Calculated properties

According to HSE06 hybrid DFT, the P_N–Mg_Ga complex in gallium nitride (charge 0, spin 1/2, about C3v symmetry, nucleus: Ga with 4 N at 1.91 to 1.96 Å, 3.74 Å from the atom with the most spin, mean of 6 alike) (remark: the isotropic part lacks core polarization) has a ⁶⁹Ga principal hyperfine coupling constant (smallest in magnitude) of -7.21 MHz, a ⁶⁹Ga A-tensor eigenvalue of intermediate magnitude of -7.83 MHz and a ⁶⁹Ga A-tensor eigenvalue of largest magnitude of -8.12 MHz.
According to HSE06 hybrid DFT, the Pd_Ga defect in β-gallium oxide (charge -1, spin 1, on the Ga site with 6 O at a mean 2.00 Å, about Cs symmetry, nucleus: Ga with 4 O at 1.79 to 1.87 Å, 3.4 Å from the atom with the most spin, mean of 2 alike) (remark: the isotropic part lacks core polarization) has a ⁶⁹Ga principal hyperfine coupling constant (smallest in magnitude) of 8.04 MHz, a ⁶⁹Ga A-tensor eigenvalue of intermediate magnitude of 8.88 MHz and a ⁶⁹Ga A-tensor eigenvalue of largest magnitude of 11.5 MHz.